Task: estimate the DFT (r2SCAN) result for Na2IrO3 (space group C2/m).
Answer: shear modulus 54 GPa and Young's modulus of elasticity 139 GPa